Computed values

compound  space group  method  calculated band gap [eV]
trigonal SrCd(SO₄)₂  #147  DFT-HSE06  6.4